1. monoclinic Ac₂Te₃O₁₂ (space group C2/c): HSE06 calculated min. direct gap 4.25 eV, bandgap calculated with spin–orbit coupling (SOC) 4.17 eV, ρ 6.14 g/cm^3, decomposition energy ΔEd (compound minus competing phases) 64 meV/atom